Simulation summary

Q: What does PBEsol ΔSCF on r2SCAN+rVV10 geometries give for a surface Ga atom (bonded to 4 O, and to N of the adsorbate; 0.9 Å below the adsorbate-free surface's top heavy atom; one of 2 alike) beside intact adsorbed Sn(NMe2)4 on a-InGaZnO4 (6.9 OH/nm²) (0.86 nm⁻² coverage) (remark: its lab check passed, but had no case like this; one small patch, and a learned potential made the glass; the surface is metastable, as it has a lower form; at best metastable, as a reacted form is lower)?
A: The Ga 2p3/2 chemical shift referenced to the substrate's own Ga 2p3/2 line is 0.32 eV.